TiV4S8 (space group P63/mmc) by HSE → largest absolute integrated magnetization in any V atomic sphere 1.29 μ_B
lanthanum diantimonide (space group P21/c) by r²SCAN+rVV10 → electronic DOS at the Fermi energy 0.028 per eV per atom